PBE+D3(BJ) run on W4As3Te2I3 in Pm, on the lattice of W4As3Te2Br3 (remark: doubtful) finished: average I-site bond length (3 nearest neighbors) = 2.833 Å